Within HSE06, a phosphorus-on-arsenic substitution in ScPd4As2 [No. 136] (on 1 of 8 sublattice sites) is found to have an electronic density of states near the Fermi level (within about 0.4 eV) of 0.399 states/eV per atom. Sr3Ga3Al2 [No. 11] was studied in PBEsol, where its electronic density of states near the Fermi level (within about 0.4 eV) equals 0.395 states/eV per atom. The neutral phosphorus vacancy (site 4 of 4) in B3P2Sb [No. 156] (simulation box of 48 atoms) was studied in HISS, where its total spin moment ms of the cell equals 1 Bohr magnetons. The (11-20) surface plane of hexagonal HfB2 (film thickness 10.9 Å) was studied in LDA, where its electronic density of states near the Fermi level (within about 0.2 eV) equals 0.432 states/eV per atom. Within r2SCAN, AuSbTe2 [No. 65] is found to have a length of lattice vector a of 5.971 angstrom, a lattice constant b of 8.473 angstrom and a unit-cell parameter c of 4.279 angstrom. Within HSEsol, SrCa2Pt9 [No. 12] is found to have an electronic density of states near the Fermi level (within about 0.4 eV) of 0.432 states/eV per atom. Within rev-vdW-DF2, the neutral tellurium vacancy in MoSeTe [No. 186] (simulation box of 24 atoms) is found to have a theoretical energy separation between the highest filled and lowest empty states of 0.180 eV. Within HSE06, the (101) surface plane of Sc4NbCo5 [No. 123] (film thickness 12.1 Å) is found to have a theoretical band-gap energy of 0.00 eV. Within PBEsol, a lithium-on-copper substitution (next to 3 Cu and 3 Si) in ordered CaCu2Si0.5Ge0.5 [No. 164] (on 1 of 16 sublattice sites) is found to have an electronic density of states near the Fermi level (within about 0.4 eV) of 0.384 states/eV per atom. Within LDA, a neutral Cd vacancy (site 2 of 4) in Cd2HgTe3 [Cm] (36-atom cell, from the pure elements) is found to have an energy of formation of 2.10 eV. The neutral cobalt vacancy (site 6 of 7) in V3Co13 [No. 38] (simulation box of 32 atoms) was studied in PBEsol (remark: doubtful), where its avg. 1NN radial relaxation around the defect (+ outward, − inward) equals -0.044 angstrom and its maximum host-atom displacement equals 0.154 angstrom. ordered Al0.75Ga0.25Se0.5S0.5 [No. 8] was studied in PET-MAD-S 1.6+D3(BJ) (machine-learned potential), where its volume equals 24.2 Å3/atom.